Simulation summary

When the (010) surface of Pd5Au2Zn2 in C2/m (6.0 Å film) is calculated with MACE-MPA-0 (machine-learned potential), the surface energy per unit area is 1.27 J/m^2.
We ran DFT-LDA on tetragonal Zr<sub>3</sub>Ir(101) in I-42m, no. 121 (12.5 Å film) (remark: doubtful: it includes the strain energy of another functional's geometry) and found that its surface energy per unit area is 2.17 J/m^2.